We ran DFT-r2SCAN on an O atom (bonded to 1 In, 1 Ga and 2 Zn; 3.14 Å from the defect) at interstitial H (charge -1; as a hydroxyl; nearest metals Ga at 2.5 Å, Ga at 2.6 Å, Ga at 2.6 Å, Ga at 2.6 Å and In at 2.6 Å) in amorphous In-Ga-Zn oxide (In:Ga:Zn = 1:2:1) (remark: not checked against measurements; a learned potential made the glass; metals trap two of the electrons, and in HSE06 such forms are almost never as stable as charge +1; without the cell's charged background, about 0.2 eV higher per unit of positive charge; with the core hole its sign may differ) and found that its initial-state O 1s binding-energy shift (relative to its element's mean in the defect-free film) is 0.09 eV and its initial-state O 1s binding-energy shift (relative to the same atom without the defect) is -0.04 eV.

When an O atom (bonded to 3 In and 1 Zn; 4.00 Å from the defect) at an O vacancy holding one H (charge -1; as H on metal; the missing O was bonded to 1 In, 1 Ga and 1 Zn; nearest metals Ga at 1.4 Å, In at 1.7 Å, Zn at 2.2 Å, Zn at 3.3 Å and In at 3.5 Å) in amorphous InGaZnO4 is calculated with DFT-r2SCAN (remark: not checked against measurements; a learned potential made the glass; metals trap two of the electrons, and in HSE06 such forms are almost never as stable as charge +1; without the cell's charged background, about 0.2 eV higher per unit of positive charge; with the core hole its sign may differ), the initial-state O 1s binding-energy shift (relative to its element's mean in the defect-free film) is 0.15 eV and the initial-state O 1s binding-energy shift (relative to the same atom without the defect) is 0.07 eV.

We ran DFT-r2SCAN on an O atom (bonded to 1 In and 2 Ga; 3.00 Å from the defect) at interstitial H (charge -1; as a hydroxyl; nearest metals Ga at 2.5 Å, Ga at 2.6 Å, In at 2.8 Å, Ga at 3.1 Å and Ga at 3.1 Å) in amorphous In-Ga-Zn oxide (In:Ga:Zn = 2:1:1) (remark: not checked against measurements; a learned potential made the glass; it may ionize in a larger cell; metals trap two of the electrons, and in HSE06 such forms are almost never as stable as charge +1; includes a lasting rearrangement of the glass; without the cell's charged background, about 0.2 eV higher per unit of positive charge; with the core hole its sign may differ) and found that its initial-state O 1s binding-energy shift (relative to its element's mean in the defect-free film) is 0.03 eV and its initial-state O 1s binding-energy shift (relative to the same atom without the defect) is -0.16 eV.

When an O atom (neighbours Ga at 1.84 Å (which has 4 O), Zn at 1.90 Å (3 O), Zn at 1.93 Å (4 O); 2.49 Å from the defect) at an O vacancy holding one H (charge +1; as H on metal; the missing O was bonded to 1 Ga and 3 Zn; nearest metals Zn at 1.5 Å, Zn at 2.1 Å, Zn at 2.1 Å, Ga at 2.4 Å and Zn at 3.4 Å) in amorphous gallium zinc oxide with an atomic Ga:Zn ratio of 1:5 is calculated with DFT-r2SCAN (remark: not checked against measurements; a learned potential made the glass; without the cell's charged background, about 0.2 eV higher per unit of positive charge; with the core hole its sign may differ), the initial-state O 1s binding-energy shift (relative to its element's mean in the defect-free film) is 0.11 eV and the initial-state O 1s binding-energy shift (relative to the same atom without the defect) is 0.53 eV.